DFT results

DFT (PBEsol) gives a random distribution of Cl on the Si sublattice of zirconium disilicide (Cmcm, no. 63) (5.9 defects per 100 lattice sites, i.e. 9% of the Si sublattice) a minimum interatomic distance r$_{min}$ for Cl-Cl pairs of 2.84 Å, a shortest Cl–Zr distance of 2.49 Å, a shortest Cl–Si distance of 2.48 Å, a minimum interatomic distance r$_{min}$ for Zr-Zr pairs of 3.49 Å, a shortest Zr–Si distance of 2.61 Å and a minimum interatomic distance r$_{min}$ for Si-Si pairs of 2.36 Å.